Relaxed structures from a DFT study of a regular Al-O bond near the interface of Al2O3 on In-terminated InP(001)

They can include metastable forms and reference structures, such as a clean host or a free molecule. Learned potentials proposed many of the starting structures, and made any amorphous part.

A reaction's end (Al58H4In56O99P48), relaxed in r2SCAN:
265
Lattice="11.8136 0 0 0 11.8136 0 0.3338 0.4991 31.6408" pbc="T T T"
In 6.452 5.713 0.002
In 0.502 0.14 0.076
In 8.978 3.055 0.147
O 7.876 10.852 0.114
In 2.747 3.307 0.219
In 11.505 6.291 0.162
In 6.053 0.047 0.432
In 8.913 9.23 0.896
In 2.928 9.089 1.006
P 4.507 4.762 1.535
P 7.4 1.788 1.698
P 10.275 4.653 1.693
P 1.532 1.724 1.825
P 1.346 7.412 1.842
P 7.3 7.494 1.759
P 10.633 10.787 1.849
P 4.538 10.648 2.042
In 5.883 3.29 3.133
In 8.956 0.317 3.19
In 11.808 3.207 3.182
In 3.057 6.078 3.208
In 8.835 6.104 3.243
In 0.034 9.12 3.302
In 2.962 0.341 3.386
In 5.966 8.998 3.362
P 4.53 1.795 4.734
P 10.353 1.785 4.742
P 1.534 4.632 4.675
P 7.367 4.656 4.73
P 10.347 7.596 4.702
P 7.493 10.584 4.671
P 4.408 7.593 4.775
P 1.535 10.569 4.785
In 0.064 6.14 6.145
In 5.992 0.241 6.154
In 11.828 0.262 6.185
In 2.992 3.201 6.205
In 8.869 3.22 6.217
In 5.933 6.141 6.222
In 8.916 9.104 6.189
In 2.989 9.109 6.262
P 1.513 1.72 7.669
P 7.421 1.714 7.685
P 4.453 4.671 7.691
P 10.389 4.694 7.652
P 1.493 7.614 7.682
P 7.42 7.645 7.665
P 4.499 10.605 7.665
P 10.373 10.584 7.673
In 2.998 0.25 9.139
In 5.938 3.197 9.149
In 11.848 3.205 9.135
In 2.979 6.146 9.149
In 8.924 6.179 9.125
In 5.947 9.118 9.149
In 8.906 0.247 9.155
In 11.83 9.097 9.151
P 4.459 1.732 10.63
P 10.384 1.732 10.624
P 1.493 4.691 10.629
P 7.441 4.697 10.582
P 4.475 7.609 10.606
P 1.495 10.591 10.601
P 7.423 10.589 10.625
P 10.377 7.622 10.655
In 2.944 9.064 12.028
In 11.844 0.241 12.111
In 5.976 0.286 12.092
In 2.971 3.217 12.083
In 8.912 3.244 12.07
In 5.994 6.167 12.085
In 8.877 9.101 12.105
In 11.85 6.14 12.152
P 4.457 10.537 13.433
P 4.525 4.651 13.53
P 1.479 1.777 13.577
P 7.459 1.787 13.559
P 10.341 4.681 13.632
P 7.44 7.618 13.614
P 1.496 7.664 13.606
P 10.323 10.597 13.569
In 3.085 6.174 14.94
In 3.001 12.005 14.861
In 5.96 9.196 14.98
In 8.892 0.3 15.066
In 11.684 3.103 15.12
In 5.977 3.212 15.076
In 11.665 9.029 15.08
In 8.953 6.205 15.177
P 1.639 4.573 16.322
P 1.378 10.712 16.336
P 4.692 1.371 16.41
P 4.572 7.619 16.465
P 7.255 10.792 16.478
P 10.399 1.567 16.714
P 7.455 4.63 16.658
P 10.496 7.509 16.739
In 2.924 2.727 17.422
In 2.88 9.11 17.503
In 8.843 9.179 17.55
In 6.352 6.519 17.981
H 5.288 3.381 18.125
In 8.898 3.023 18.187
In 0.388 0.293 18.254
O 1.482 7.769 18.355
In 6.007 0.292 18.51
O 4.497 3.743 18.544
In 1.515 5.74 18.476
O 7.311 8.196 18.608
O 1.464 2.035 18.75
O 7.673 1.488 19.178
H 9.719 4.029 19.311
O 2.486 10.081 19.328
O 8.548 10.319 19.401
H 6.747 3.231 19.69
O 3.26 5.728 19.722
O 4.121 0.716 19.78
Al 1.097 8.641 19.827
O 5.528 10.303 19.785
Al 7.07 9.355 19.934
O 6.644 4.129 20.038
O 0.664 4.554 19.961
Al 4.846 4.794 19.964
O 5.681 6.387 19.965
O 11.268 9.293 19.958
O 11.536 11.743 20.165
Al 1.064 2.855 20.257
Al 3.795 10.825 20.296
Al 10.046 10.663 20.351
O 11.896 7.099 20.785
Al 7.915 1.313 20.996
Al 4.224 2.02 21.04
O 11.362 2.423 21.013
O 2.347 8.237 21.066
O 6.102 1.928 21.185
Al 3.094 6.689 21.176
O 2.506 2.782 21.272
O 9.498 0.425 21.352
Al 0.384 5.527 21.401
O 7.084 8.356 21.442
O 4.585 3.878 21.486
Al 6.112 6.849 21.613
Al 10.892 8.378 21.565
O 8.493 2.953 21.684
O 9.524 9.603 21.69
Al 11.332 0.776 21.851
Al 6.696 3.651 21.921
O 3.104 10.585 21.98
Al 10.202 3.225 22.124
O 2.055 5.586 22.152
O 4.456 6.874 22.25
O 7.283 11.838 22.182
O 10.834 4.889 22.346
O 4.191 0.998 22.528
O 6.824 5.452 22.486
O 1.184 0.833 22.62
Al 2.98 4.03 22.592
O 9.793 7.394 22.639
Al 2.149 9.171 22.571
Al 8.403 8.595 22.722
O 0.336 9.115 22.667
Al 5.923 0.984 22.846
Al 8.915 11.47 23.051
Al 2.73 11.947 23.171
O 10.787 11.468 23.275
O 10.926 2.292 23.451
O 6.47 2.675 23.48
Al 10.179 6.005 23.63
O 1.542 3.692 23.776
O 2.793 8.077 23.817
O 4.09 4.697 23.852
O 8.496 9.958 23.934
Al 0.989 2.008 23.992
Al 3.733 6.523 24.006
O 7.526 7.673 24.026
Al 11.768 10.251 23.999
O 8.759 1.11 24.155
Al 7.165 5.963 24.195
O 1.812 10.392 24.243
O 8.865 5.161 24.411
O 6.118 0.447 24.618
O 2.689 1.21 24.624
O 11.656 6.331 24.579
Al 7.263 1.79 24.763
Al 1.11 5.066 24.881
O 5.224 6.813 24.894
Al 10.217 1.627 25.102
Al 8.103 8.92 25.328
Al 2.368 8.99 25.264
O 11.993 1.422 25.442
Al 4.975 4.537 25.378
O 6.718 4.743 25.4
O 2.552 5.909 25.393
O 10.98 9.552 25.408
O 6.306 9.56 25.6
O 9.397 7.574 25.749
Al 8.448 4.127 25.896
Al 11.323 7.752 25.865
O 10.142 3.317 25.981
Al 3.641 1.385 26.101
O 4.561 2.95 26.138
Al 5.36 8.15 26.062
Al 6.053 11.247 26.073
O 7.754 2.497 26.246
O 1.207 8.308 26.376
O 3.69 8.754 26.378
O 9.675 0.452 26.495
O 0.985 4.258 26.47
O 4.528 11.799 26.758
O 8.549 9.703 26.917
Al 10.225 10.509 26.886
Al 0.713 0.969 27.018
O 4.459 5.305 27.016
Al 2.579 5.065 27.154
O 11.06 6.529 27.193
Al 9.294 6.642 27.242
O 6.534 7.449 27.25
O 12.031 11.161 27.238
Al 11.35 3.575 27.253
O 2.348 1.429 27.351
O 8.604 5.049 27.433
O 6.898 12.073 27.436
Al 8.379 1.282 27.591
Al 2.562 8.074 27.754
Al 4.782 3.632 27.896
O 11.495 1.986 28.063
O 1.892 6.412 28.109
Al 5.525 6.313 28.263
Al 7.629 8.848 28.278
O 3.041 3.784 28.391
O 10.781 9.42 28.422
O 4.125 7.531 28.541
Al 5.352 12.151 28.546
O 4.857 2.06 28.629
O 6.132 4.614 28.644
Al 12.052 6.125 28.558
O 6.065 9.677 28.647
O 8.82 7.465 28.672
O 8.548 2.677 28.755
O 11.625 4.426 28.83
Al 0.381 10.359 28.776
Al 7.861 4.253 28.907
O 1.972 9.514 28.858
Al 3.041 1.915 28.969
O 9.181 12.12 29.046
Al 10.627 1.215 29.432
O 3.66 11.938 29.36
Al 5.141 8.542 29.577
Al 9.994 8.395 29.685
O 11.455 7.113 29.805
O 8.455 9.536 29.785
O 6.097 7.083 29.926
O 11.772 11.706 29.901
Al 2.993 10.491 29.979
Al 8.013 11.205 30
O 6.415 12.024 30.03
O 1.715 2.156 30.168
Al 0.538 3.493 30.182
O 8.11 4.838 30.61
O 10.889 2.478 30.738
O 4.139 9.356 30.721
H 4.272 2.979 30.879
O 1.26 4.746 31.193
O 10.367 8.439 31.438
O 2.087 10.828 31.44

A reaction's end (Al58H4In56O99P48), relaxed in r2SCAN:
265
Lattice="11.8136 0 0 0 11.8136 0 0.3338 0.4991 31.6408" pbc="T T T"
In 6.466 5.727 0.006
In 0.52 0.129 0.088
In 8.988 3.05 0.142
O 7.895 10.846 0.122
In 2.768 3.32 0.225
In 11.501 6.302 0.173
In 6.066 0.041 0.435
In 8.936 9.236 0.93
In 2.949 9.084 1.016
P 4.515 4.783 1.531
P 7.402 1.795 1.691
P 10.276 4.656 1.687
P 1.541 1.736 1.819
P 1.349 7.419 1.841
P 7.305 7.507 1.761
P 10.646 10.803 1.86
P 4.544 10.659 2.042
In 5.887 3.304 3.125
In 8.96 0.335 3.193
In 11.816 3.222 3.179
In 3.06 6.09 3.212
In 8.841 6.115 3.241
In 0.048 9.132 3.308
In 2.968 0.358 3.383
In 5.974 9.014 3.366
P 4.53 1.818 4.724
P 10.353 1.811 4.734
P 1.532 4.651 4.673
P 7.365 4.675 4.717
P 10.348 7.614 4.693
P 7.494 10.606 4.668
P 4.407 7.615 4.768
P 1.54 10.594 4.779
In 5.99 0.268 6.149
In 11.876 6.166 6.144
In 11.83 0.289 6.175
In 2.994 3.224 6.202
In 8.868 3.249 6.208
In 5.935 6.163 6.212
In 8.919 9.126 6.184
In 2.994 9.139 6.256
P 10.376 4.727 7.643
P 1.508 1.75 7.657
P 7.411 1.755 7.669
P 4.454 4.702 7.678
P 1.49 7.653 7.666
P 7.414 7.672 7.651
P 4.494 10.641 7.656
P 10.369 10.619 7.655
In 2.991 0.285 9.135
In 8.898 0.288 9.129
In 5.934 3.234 9.149
In 11.841 3.24 9.12
In 2.982 6.188 9.127
In 8.909 6.21 9.123
In 5.944 9.15 9.135
In 11.833 9.144 9.135
P 4.444 1.775 10.619
P 10.368 1.77 10.597
P 1.488 4.739 10.588
P 7.423 4.738 10.589
P 4.466 7.653 10.589
P 10.372 7.672 10.622
P 1.485 10.637 10.599
P 7.41 10.64 10.591
In 2.941 9.105 12.022
In 5.955 0.316 12.075
In 11.826 0.3 12.101
In 2.955 3.276 12.061
In 8.906 3.273 12.061
In 5.961 6.209 12.09
In 11.855 6.196 12.107
In 8.88 9.169 12.058
P 4.419 10.599 13.431
P 7.43 1.822 13.53
P 1.431 1.871 13.547
P 4.467 4.713 13.533
P 10.361 4.736 13.573
P 1.488 7.701 13.588
P 7.436 7.704 13.552
P 10.327 10.631 13.554
In 2.967 0.319 14.826
In 5.938 9.234 14.941
In 8.878 0.338 15.018
In 5.927 3.246 15.048
In 3.003 6.192 14.987
In 11.734 3.261 15.138
In 8.966 6.283 15.061
In 11.701 9.088 15.073
P 1.364 10.804 16.317
P 4.616 1.446 16.367
P 4.572 7.64 16.432
P 7.279 10.791 16.447
P 1.581 4.708 16.518
P 7.528 4.697 16.457
P 10.344 1.691 16.632
P 10.525 7.509 16.684
In 2.952 9.231 17.405
In 2.928 2.821 17.529
In 8.816 9.107 17.491
In 6.34 6.411 17.869
In 8.738 2.969 18.149
In 0.23 0.427 18.15
O 1.498 8.025 18.342
H 5.563 3.225 18.363
In 6.161 0.347 18.451
O 6.447 2.792 18.46
O 7.266 8.09 18.544
In 1.105 6.044 18.623
O 1.448 1.99 18.777
O 4.153 3.422 19.122
O 8.03 1.114 19.232
O 2.661 10.22 19.299
H 9.35 4.026 19.369
O 8.621 10.137 19.367
H 6.468 2.671 19.473
O 3.103 6.034 19.723
Al 1.313 9.051 19.748
O 4.374 0.714 19.75
O 5.622 10.221 19.815
O 5.869 5.865 19.891
Al 7.112 9.241 19.886
O 0.679 4.511 20.003
Al 4.393 4.888 20.013
O 11.416 9.311 20.025
O 11.489 11.755 20.095
Al 1.077 2.825 20.273
Al 10.072 10.594 20.327
Al 3.991 10.868 20.302
O 11.859 6.938 20.73
Al 4.316 2.255 20.751
O 6.288 2.329 20.924
Al 8.007 1.341 20.988
O 11.367 2.394 21.05
O 2.278 8.411 21.111
O 2.526 2.82 21.288
Al 2.958 6.846 21.261
O 9.522 0.367 21.431
O 7.13 8.173 21.357
O 4.606 4.011 21.548
Al 0.4 5.441 21.466
Al 6.135 6.674 21.491
Al 10.987 8.304 21.53
O 9.566 9.507 21.641
Al 11.341 0.72 21.826
O 8.54 2.988 21.768
O 3.196 10.676 22.004
Al 6.772 3.622 22.115
O 4.482 6.841 22.126
O 7.239 11.958 22.144
Al 10.252 3.201 22.188
O 2.065 5.611 22.225
O 4.299 1.191 22.329
O 10.874 4.839 22.443
O 6.874 5.393 22.502
O 1.202 0.843 22.58
Al 3.012 4.015 22.621
O 9.844 7.341 22.633
Al 8.443 8.518 22.664
O 0.333 9.054 22.715
Al 2.151 9.291 22.661
Al 5.903 0.952 22.921
Al 2.854 12.166 22.97
Al 8.94 11.467 23.062
O 10.825 11.439 23.308
O 10.945 2.262 23.508
O 6.46 2.59 23.524
Al 10.187 5.989 23.674
O 1.56 3.669 23.791
O 2.863 8.062 23.776
O 4.109 4.677 23.892
O 8.482 9.936 23.863
Al 0.981 1.986 23.986
Al 3.766 6.494 23.991
O 7.571 7.654 24.006
Al 11.759 10.187 24.038
O 8.767 1.072 24.189
Al 7.149 5.973 24.227
O 1.772 10.286 24.29
O 8.863 5.144 24.44
O 2.783 1.2 24.541
O 11.667 6.316 24.617
O 6.102 12.201 24.639
Al 7.274 1.715 24.824
O 5.283 6.794 24.842
Al 1.129 5.057 24.885
Al 10.245 1.588 25.133
Al 2.371 8.902 25.266
Al 8.13 8.904 25.289
Al 4.986 4.486 25.404
O 6.721 4.697 25.39
O 2.566 5.914 25.392
O 10.951 9.515 25.446
O 12.037 1.379 25.453
O 6.319 9.518 25.578
O 9.397 7.54 25.756
Al 8.459 4.1 25.909
Al 11.323 7.72 25.893
O 10.153 3.281 26.005
Al 5.376 8.112 26.045
Al 3.662 1.338 26.082
O 4.588 2.9 26.149
Al 6.055 11.179 26.109
O 7.76 2.474 26.272
O 1.208 8.262 26.399
O 3.7 8.676 26.378
O 9.689 0.43 26.519
O 1.002 4.239 26.47
O 4.534 11.756 26.768
O 8.541 9.685 26.896
Al 10.225 10.48 26.907
Al 0.728 0.927 27.034
O 4.465 5.277 27.012
Al 2.583 5.042 27.162
O 11.052 6.498 27.217
O 6.525 7.41 27.243
O 2.368 1.397 27.325
Al 11.375 3.548 27.261
Al 9.287 6.614 27.251
O 12.037 11.126 27.257
O 8.593 5.024 27.443
O 6.908 12.051 27.434
Al 8.388 1.263 27.621
Al 2.564 8.036 27.772
Al 4.789 3.598 27.912
O 11.513 1.955 28.068
O 1.89 6.377 28.126
Al 5.522 6.293 28.278
Al 7.617 8.832 28.26
O 3.048 3.751 28.383
O 10.769 9.402 28.436
O 4.866 2.027 28.642
Al 12.048 6.098 28.579
O 4.117 7.491 28.571
O 6.034 9.659 28.593
Al 5.355 12.114 28.556
O 6.122 4.596 28.662
O 8.806 7.452 28.668
O 8.526 2.658 28.781
O 11.636 4.395 28.837
Al 0.381 10.323 28.794
Al 7.853 4.239 28.923
O 1.973 9.477 28.873
Al 3.046 1.882 28.961
O 9.197 12.107 29.061
Al 10.655 1.187 29.448
O 3.656 11.909 29.354
Al 5.143 8.53 29.57
Al 9.972 8.379 29.691
O 11.436 7.091 29.816
O 8.427 9.522 29.767
O 6.121 7.087 29.919
O 11.786 11.675 29.915
Al 2.994 10.467 29.987
Al 8.029 11.193 30.015
O 6.421 11.984 30.033
O 1.721 2.126 30.156
Al 0.555 3.472 30.193
O 8.116 4.84 30.613
O 10.903 2.459 30.744
O 4.157 9.348 30.724
H 4.277 2.985 30.875
O 1.276 4.734 31.189
O 10.361 8.449 31.436
O 2.096 10.813 31.448

A reaction's end (Al58H4In56O99P48), relaxed in r2SCAN:
265
Lattice="11.8136 0 0 0 11.8136 0 0.3338 0.4991 31.6408" pbc="T T T"
In 6.476 5.717 0
In 0.539 0.119 0.081
In 8.993 3.025 0.116
O 7.882 10.815 0.135
In 2.782 3.302 0.221
In 11.513 6.275 0.172
In 6.061 0.034 0.417
In 8.942 9.21 0.929
In 2.953 9.07 1.009
P 4.512 4.783 1.525
P 7.398 1.788 1.675
P 10.266 4.64 1.677
P 1.538 1.732 1.818
P 1.344 7.417 1.84
P 7.298 7.498 1.763
P 10.644 10.796 1.848
P 4.536 10.661 2.032
In 5.884 3.3 3.115
In 8.952 0.329 3.178
In 11.806 3.217 3.172
In 3.052 6.088 3.208
In 8.837 6.104 3.236
In 0.042 9.132 3.305
In 2.962 0.354 3.381
In 5.966 9.018 3.358
P 4.516 1.826 4.721
P 10.334 1.813 4.727
P 1.511 4.659 4.668
P 7.351 4.676 4.716
P 10.332 7.619 4.689
P 7.478 10.616 4.663
P 4.39 7.627 4.761
P 1.525 10.6 4.781
In 5.973 0.279 6.148
In 11.857 6.175 6.145
In 11.811 0.299 6.171
In 2.974 3.235 6.192
In 8.852 3.251 6.208
In 5.917 6.175 6.202
In 8.9 9.134 6.175
In 2.978 9.147 6.258
P 10.348 4.745 7.647
P 7.386 7.693 7.645
P 10.342 10.635 7.649
P 1.48 1.772 7.652
P 7.385 1.769 7.675
P 4.42 4.726 7.667
P 1.464 7.671 7.67
P 4.47 10.66 7.661
In 2.962 0.314 9.132
In 8.87 0.295 9.131
In 5.9 3.264 9.135
In 11.816 3.261 9.122
In 2.956 6.21 9.131
In 8.876 6.233 9.121
In 5.921 9.17 9.137
In 11.801 9.166 9.134
P 4.414 1.812 10.613
P 10.323 1.801 10.594
P 1.456 4.766 10.596
P 7.359 4.786 10.585
P 4.433 7.685 10.595
P 10.331 7.701 10.623
P 7.39 10.647 10.609
P 1.44 10.679 10.592
In 8.839 3.31 12.032
In 2.903 9.153 12.006
In 11.772 0.331 12.101
In 5.934 0.355 12.058
In 2.936 3.315 12.067
In 11.813 6.23 12.106
In 5.92 6.258 12.121
In 8.847 9.172 12.098
P 4.393 10.649 13.405
P 1.391 1.91 13.531
P 7.389 1.863 13.531
P 10.271 4.781 13.543
P 4.42 4.764 13.569
P 7.403 7.717 13.624
P 1.44 7.761 13.562
P 10.276 10.674 13.578
In 2.924 0.342 14.795
In 5.903 9.323 14.95
In 8.824 0.39 15.044
In 2.934 6.269 14.995
In 5.893 3.283 15.055
In 11.632 3.285 15.067
In 8.93 6.263 15.15
In 11.662 9.121 15.079
P 1.38 10.808 16.296
P 4.473 1.578 16.359
P 1.289 4.92 16.431
P 4.549 7.705 16.395
P 7.167 10.931 16.496
P 10.374 1.691 16.634
P 7.473 4.63 16.582
P 10.45 7.603 16.718
In 2.755 3.11 17.265
In 2.964 9.269 17.447
In 8.736 9.231 17.479
In 6.282 6.474 17.831
In 0.337 0.45 18.129
O 4.257 4.524 18.067
In 8.901 3.058 18.167
H 4.937 3.776 18.184
O 1.435 8.122 18.32
In 5.965 0.615 18.421
O 7.277 8.125 18.522
O 1.503 2.101 18.667
In 1.005 6.154 18.668
O 5.453 2.714 19.06
O 7.847 1.465 19.212
O 2.632 10.274 19.32
H 6.307 2.941 19.448
H 9.564 4.122 19.354
O 8.577 10.218 19.384
O 3.003 6.2 19.704
Al 4.345 5.09 19.758
Al 1.295 9.114 19.756
O 4.395 0.619 19.906
O 5.851 6.008 19.856
Al 7.088 9.228 19.906
O 5.536 10.04 19.906
O 0.733 4.518 20.003
O 11.392 9.315 20.04
O 11.542 11.749 20.05
Al 1.129 2.823 20.222
Al 10.072 10.601 20.319
Al 3.998 10.77 20.376
O 11.839 6.928 20.697
Al 4.493 2.219 20.802
Al 8.035 1.368 20.995
O 11.441 2.375 21.032
O 2.255 8.464 21.122
O 2.549 2.698 21.23
O 4.421 4.075 21.177
O 6.35 2.299 21.324
Al 2.95 6.904 21.283
O 9.56 0.379 21.359
O 7.167 8.14 21.369
Al 0.428 5.448 21.46
Al 6.136 6.667 21.488
Al 10.976 8.304 21.531
O 9.552 9.514 21.637
Al 11.401 0.693 21.796
O 8.685 2.993 21.774
O 4.486 6.852 22.126
O 3.227 10.673 22.07
Al 10.384 3.191 22.199
O 2.076 5.627 22.219
O 7.319 11.952 22.165
Al 7.082 3.612 22.323
O 4.351 1.281 22.436
Al 3.025 3.998 22.485
O 10.923 4.844 22.453
O 6.875 5.377 22.514
O 1.234 0.799 22.592
O 9.854 7.33 22.633
Al 8.449 8.508 22.668
O 0.324 9.025 22.725
Al 2.144 9.304 22.695
Al 6.019 1.095 22.898
Al 2.914 0.389 22.963
Al 8.967 11.441 23.035
O 10.846 11.407 23.249
O 11.001 2.236 23.517
O 6.636 2.653 23.725
O 1.596 3.636 23.726
Al 10.197 5.983 23.686
O 4.184 4.615 23.758
O 2.863 8.026 23.762
Al 3.79 6.45 23.929
O 8.519 9.918 23.874
Al 1.028 1.949 23.995
O 7.589 7.646 24.019
Al 11.755 10.165 24.043
O 8.828 1.022 24.216
Al 7.128 5.985 24.256
O 1.754 10.234 24.323
O 8.857 5.109 24.408
O 2.773 1.168 24.562
O 11.692 6.287 24.618
O 6.139 12.187 24.624
Al 1.163 5.013 24.834
O 5.299 6.76 24.804
Al 7.351 1.615 24.935
Al 10.285 1.574 25.149
Al 4.993 4.441 25.344
O 2.627 5.835 25.328
Al 2.38 8.85 25.263
Al 8.158 8.888 25.292
O 6.73 4.716 25.434
O 12.062 1.353 25.463
O 10.958 9.493 25.458
O 6.336 9.491 25.573
O 9.421 7.499 25.746
Al 8.463 4.083 25.904
Al 11.344 7.69 25.892
O 10.178 3.273 25.991
Al 5.393 8.079 26.018
Al 3.674 1.31 26.081
O 4.588 2.878 26.122
Al 6.063 11.154 26.079
O 7.803 2.461 26.343
O 1.034 4.207 26.432
O 1.225 8.216 26.403
O 3.718 8.627 26.366
O 9.716 12.23 26.55
O 4.551 11.727 26.759
O 8.563 9.655 26.902
Al 10.244 10.46 26.919
Al 0.75 0.9 27.044
O 4.484 5.25 26.982
Al 2.611 5.004 27.132
Al 11.408 3.531 27.243
O 11.073 6.474 27.22
O 6.537 7.386 27.226
O 2.389 1.369 27.333
Al 9.31 6.587 27.253
O 12.059 11.099 27.262
O 8.623 4.995 27.447
O 6.933 12.029 27.406
Al 8.414 1.244 27.663
Al 2.587 8.005 27.77
Al 4.814 3.578 27.88
O 11.534 1.941 28.068
O 1.918 6.34 28.098
Al 5.537 6.266 28.258
Al 7.63 8.807 28.26
O 3.075 3.726 28.369
O 10.786 9.386 28.449
Al 5.378 12.088 28.536
O 4.895 2.005 28.614
O 6.141 4.572 28.647
Al 12.08 6.079 28.575
O 4.133 7.462 28.573
O 6.05 9.637 28.595
O 8.824 7.429 28.664
O 8.563 2.637 28.842
O 11.674 4.375 28.82
Al 0.404 10.302 28.8
Al 7.871 4.22 28.923
O 1.997 9.454 28.868
Al 3.077 1.866 28.955
O 9.215 12.081 29.084
Al 10.672 1.176 29.448
O 3.687 11.891 29.352
Al 5.159 8.504 29.567
Al 9.987 8.355 29.692
O 11.469 7.076 29.812
O 8.44 9.494 29.772
O 6.146 7.066 29.904
O 11.807 11.664 29.912
Al 3.019 10.449 29.979
Al 8.041 11.162 30.027
O 6.443 11.97 30.015
O 1.753 2.114 30.156
Al 0.582 3.455 30.182
O 8.125 4.837 30.61
O 10.932 2.445 30.745
O 4.174 9.325 30.724
H 4.304 2.956 30.889
O 1.293 4.721 31.181
O 10.362 8.412 31.439
O 2.111 10.799 31.433
